Computed values

| Formula | Symmetry | Case | experimental value | Functional | Remark | Result |
|---|---|---|---|---|---|---|
| Pd2SiGe | P21 | - | - | DFT-PBE | doubtful: the cell and its end members may not have kept one structure | excess enthalpy over a mechanical mixture of P213 PdSi and P213 PdGe -8.323 meV/atom |
| wurtzite zinc(II) oxide | P6_3mc, hexagonal | Mg_Zn defect, with 12.5% magnesium | - | DFT-PBE | - | lattice parameter along the a axis 3.287 Å; cell length c 5.290 Å; mean dopant-site bond length (CN = 4) 1.986 Å; relative variation of the volume per atom -0.273 % |
| (001)-oriented RbBSe3 surface | P2_1/c, monoclinic | 8.9-Å-thick slab | - | HSE06@PBE | - | ionization potential (IP) 5.20 eV |
| scandium aluminate (ScAlO3) | R3, rhombohedral | Mn_Sc defect (site 2 of 2), sublattice concentration 1/8 | - | RPBE | doubtful: it includes the strain energy of another functional's geometry | substitutional energy 4.55 eV |
| stannic oxide (SnO2) | P6_422, hexagonal | - | SnO2 (tetragonal, P42/mnm): band gap = 3.6 eV | DFT-PBEsol | - | computed Eg 2.02 eV |
| Bi2Sb2SeTe5 | - | neutral Bi vacancy in a sheet, 20-atom cell | - | DFT (LDA) | doubtful | electron work function 5.47 eV |
| (0001)-oriented lonsdaleite-type tin surface | - | 3.9 Å film with H-terminated surfaces | - | DFT (LDA) | - | ionization potential (IP) 5.13 eV |
| (110)-oriented ordered Hf0.5Zr0.5C surface | P4/mmm, tetragonal | 7.0-Å-thick slab | - | DFT-PBE | - | surface energy per unit area 1.69 J m-2 |
| chalcopyrite magnesium silicon nitride | - | - | - | MACE-MPA-0 (machine-learned potential) | - | mean atomic volume 10.8 Å³ per atom |
| (010)-oriented Zr2CoP surface | P2_1/m, monoclinic | 3.6-Å-thick slab | - | DFT-PBE | - | mean nearest-neighbour distance 2.372 Å; vertical distance between the film's topmost and bottommost nuclei 1.893 Å; smallest interatomic separation 2.326 Å |
| (110)-oriented chalcopyrite copper gallium selenide surface | I-42d, tetragonal | 4.0-Å-thick slab | CuGaSe2 (I-42d): electron affinity = 4 eV | DFT-PBE | - | conduction band minimum below the vacuum level 3.77 eV |
| PdTiMoS6 | Cm, monoclinic | atomically thin sheet, 1 monolayer | - | optB88-vdW | doubtful: it includes the strain energy of another functional's geometry | ΔEf -0.82 eV per atom |
| MoRu2Ir2Al4 | P3m1 | neutral Al vacancy (next to 1 Ir, 3 Mo and 6 Ru), 36-atom cell, from the pure elements | - | MS2 | doubtful: it includes the strain energy of another functional's geometry | E_form -0.35 eV |
| Li2O | Fm-3m | (111) surface, 13.4 Å film | - | DFT-PBE | - | surface energy per unit area 0.53 J m-2 |
| Cu | - | (001) film, about 7 Å thick | - | DFT-PBE | - | computed Eg 0.00 eV |
| HfZrNi2Sn2 | R3m, rhombohedral | - | - | DFT-PBE | - | mh* (harmonic average over directions) 0.586 mₑ; Hill shear modulus 75.00 GPa; modulus of elasticity (Hill average) 187.3 GPa; second-order elastic constant C11 222.2 GPa; second-order elastic constant C12 73.22 GPa |